DFT results

- Si: the Si(001) surface with 1 P and 1 H added, structure 06139f: PBEsol E − E_initial -0.81 eV